RPBE//rev-vdW-DF2 gives atomic N adsorbed on Ru(0001) precovered with 9.8 NH per nm² (1.02 nm² cell) (remark: the same calculation in rev-vdW-DF2 missed its lab check on clean surfaces) a ΔE_form (ref. NH3(g) and H2(g)) of 1.38 eV and a change in adsorption energy relative to the clean surface (positive = weaker binding) of 1.32 eV.

HSE06 on r2SCAN geometries predicts that an O atom (bonded to 1 In, 1 Ga and 1 Zn; to 1 In, 1 Ga and 2 Zn without the defect; 2.62 Å from the defect) at interstitial H (charge -1; as H on metal; nearest metals Zn at 1.6 Å, Zn at 1.7 Å, Ga at 2.7 Å, In at 2.9 Å and In at 3.3 Å) in amorphous InGaZnO4 quenched at 3 K/ps (remark: such values missed their lab check; a learned potential made the glass; usually not the lowest form at this charge) has an oxygen-17 quadrupolar coupling C_Q of 5.54 MHz.

DFT (r2SCAN) gives missing oxygen atom in amorphous In-Ga oxide with an In-to-Ga atomic ratio of 3:1 (simulation cell of 180 atoms, sample ID 3, Fermi level at the conduction band bottom, energies vs. ½O2) (remark: a learned potential made the glass; not checked against measurements) a site-minimum formation energy, charge +2 of 1.58 eV and a site-minimum formation energy, charge 0 of 2.94 eV.

r2SCAN+rVV10 on rescaled rev-vdW-DF2 geometries predicts that Cu in place of one Al atom in the top plane of the Al-terminated γ-TiAl(110) surface (indices of the four-atom cell) (remark: the same calculation in rev-vdW-DF2 missed its lab check on pure metals; the slab may have a lower magnetic state) has a substitutional energy of Cu at the Al site (μ_Cu and μ_Al from the pure solids) of 0.79 eV and a segregation energy relative to the equivalent site 5.5 Å below the surface (negative if this site is favored) of -0.07 eV.

DFT (r2SCAN) predicts that an O atom (bonded to 2 In and 1 Ga; 3.06 Å from the defect) at an O vacancy holding one H (charge -1; as H on metal; the missing O was bonded to 2 In and 1 Ga; nearest metals In at 1.8 Å, In at 2.2 Å, Ga at 2.9 Å, Ga at 3.2 Å and Ga at 3.2 Å) in amorphous In-Ga oxide (In:Ga = 2:1) (remark: not checked against measurements; a learned potential made the glass; it may ionize in a larger cell; metals trap two of the electrons, and in HSE06 such forms are almost never as stable as charge +1; without the cell's charged background, about 0.2 eV higher per unit of positive charge; with the core hole its sign may differ) has an initial-state ΔBE(O 1s) vs. the O mean in the defect-free film of -0.33 eV and an initial-state ΔBE(O 1s) vs. the same atom without the defect of 0.02 eV.

rev-vdW-DF2//r2SCAN+rVV10 gives Mo(CO)6 adsorbed on a full inhibitor layer of butylamine (bound by BuNH2 → C4H11N*; 1.7 per nm²) on amorphous Si3N4 with 4.3 NH2 and 4.3 NH per nm² (1.16 nm² cell) (remark: not checked against measurements; one patch of a glass that a learned potential made; the slab has a lower form) a ΔE_ads for the molecularly adsorbed state (negative = stable) of -0.47 eV.

r2SCAN+rVV10 predicts that a free-standing (110) film of 10 cation layers cut from zinc blende (F-43m) AlN (planes indexed in a 4.4 × 4.4 × 4.4 Å lattice, (2×2) surface mesh, loading of 5 H2O/54 Å² on each face) (remark: the same calculation in HSE06 missed its lab check; sensitive to the arrangement of H; the k-mesh can miss a band edge) has an ionisation energy I from bulk E_v (mean of top and bottom faces) of 6.63 eV.

DFT (r2SCAN) gives an In atom (bonded to 6 O; 2.60 Å from the defect) at interstitial H (charge +1; as a hydroxyl; nearest metals In at 2.5 Å, In at 2.5 Å, In at 2.6 Å, In at 2.7 Å and In at 2.8 Å) in amorphous form of In2O3 (remark: such values missed their lab check, which had only other elements; a learned potential made the glass) a ¹¹⁵In quadrupolar coupling constant C_Q of -178 MHz and an asymmetry parameter of the nuclear quadrupole interaction of 0.55.

transition-state theory on HSE06-D3(BJ)//r2SCAN+rVV10 with a CCSD(T) cluster correction gives the etch step (*O)SiF3 + H2S(g) → *OH + SiF3(SH)(g) (H2S breaking the last Si-O back bond; once the site has reacted with 2 HF) on single-silanol-terminated (101) surface of α-cristobalite SiO2 with a hydroxyl density of 4.9 nm⁻² (1.63 nm² slab model) (remark: r2SCAN+rVV10 missed its lab check on barriers) a log10 of the reaction rate per free site in s⁻¹ from the gas phase at 1 Torr and 25 °C of -28.0, a log10 of the reaction rate per free site in s⁻¹ from the gas phase at 1 Torr and 250 °C of -15.4, a log10 of the reaction rate per free site in s⁻¹ from the gas phase at 1 Torr and 600 °C of -8.5, a common logarithm of the rate coefficient in s⁻¹ for crossing the barrier from the adsorbed state at 25 °C of -25.1, a common logarithm of the rate coefficient in s⁻¹ for crossing the barrier from the adsorbed state at 250 °C of -9.6 and a common logarithm of the rate coefficient in s⁻¹ for crossing the barrier from the adsorbed state at 600 °C of -1.3.

transition-state theory on ωB97M-V//r2SCAN+rVV10 gives H2O adsorbed on a full inhibitor layer of (dimethylamino)trimethylsilane (bound by SiMe3(NMe2) + H* → SiC3H9* + C2H7N; 2.7 per nm²) on amorphous Al2O3 with 7.2×10¹⁴ OH/cm² (slab cell with a surface area of 1.11 nm²) (remark: r2SCAN+rVV10 missed its lab check on layers' densities and losses; one patch of a glass that a learned potential made; the slab has a lower form) an activation energy for molecular desorption from the Arrhenius equation at 250 °C of 0.78 eV, a log10 of the first-order rate constant for molecular desorption in s⁻¹ at 150 °C of 7.3, a log10 of the first-order rate constant for molecular desorption in s⁻¹ at 250 °C of 9.1, a log10 of the first-order rate constant for molecular desorption in s⁻¹ at 350 °C of 10.3 and a log10 of the first-order rate constant for molecular desorption in s⁻¹ at 450 °C of 11.2.

PBEsol on r2SCAN geometries gives vacancy-mediated migration of nickel in AlRu (Pm-3m) (replacing aluminum, with an aluminum-site vacancy as its partner) (remark: the same calculation in r2SCAN missed its lab check; a lower, disordered structure isn't counted; an upper bound; the vacancy wasn't relaxed in its final electronic state) an activation energy for diffusion with a frozen-in vacancy concentration of 3.17 eV.

r2SCAN+rVV10 predicts that a substrate-free Hf0.5Zr0.5O2 film 12 cation layers thick, cut parallel to the (100) plane of the antipolar Pbca crystal (hkl relative to a 10.0 Å × 5.2 Å × 5.1 Å cell, alternating Hf and Zr cation planes, unpassivated) (remark: not checked against measurements; the k-mesh can miss a band edge) has an ionisation energy I (mean of top and bottom faces) of 7.41 eV, a depth of the conduction band minimum below the vacuum level, averaged over both faces of 3.29 eV and a calculated band-gap energy (counting any surface states) of 4.11 eV.

DFT (r2SCAN) gives ZrO2 in the monoclinic P21/c phase with cation-site fractions of 12.5% Gd and 6.25% Ge and a compensating O-site vacancy fraction of 3.12% (cell and ions relaxed to zero stress, single Zr26Gd4Ge2O62 SQS cell) (remark: not checked against measurements; the polar phase is strongly distorted) an E − E_Pca2_1 of -3.9 meV per formula unit.

DFT (r2SCAN) predicts that an O atom (bonded to 2 In and 1 Ga; 2.65 Å from the defect) at an O vacancy holding one H (charge -1; as H on metal; the missing O was bonded to 4 In; nearest metals In at 2.0 Å, In at 2.1 Å, In at 2.2 Å, In at 2.8 Å and Ga at 3.3 Å) in a-In-Ga-O (cation ratio In:Ga = 1:2) (remark: such values missed their lab check; a learned potential made the glass; metals trap two of the electrons, and in HSE06 such forms are almost never as stable as charge +1) has an oxygen-17 quadrupolar coupling C_Q of 4.81 MHz and an asymmetry parameter of the nuclear quadrupole interaction of 0.47.

CCSD(T)//ωB97X-D3(BJ) predicts that the gas-phase dissociation Al(iBu) → Al + iBu (remark: not checked against measurements) has a BDE(0 K) of 2.82 eV.

transition-state theory on optB88-vdW//r2SCAN+rVV10 gives the reaction [C2H5S]* + Mo(CO)6 → [C2H5S]Mo(CO)5* + CO at a full inhibitor layer of ethanethiol (bound by EtSH → C2H5S* + ½ H2; 6.1 per nm²) on bare tungsten(110) (1.48 nm² periodic slab, gas held at 10 Pa) (remark: not checked against measurements; from a constrained structure, not a true saddle; the final products' energy is unknown; with estimated vibrations) a base-10 logarithm of the per-site net rate in s⁻¹ at 150 °C, assuming no competing reactions of -52.2, a base-10 logarithm of the per-site net rate in s⁻¹ at 250 °C, assuming no competing reactions of -42.8 and a base-10 logarithm of the per-site net rate in s⁻¹ at 350 °C, assuming no competing reactions of -36.3.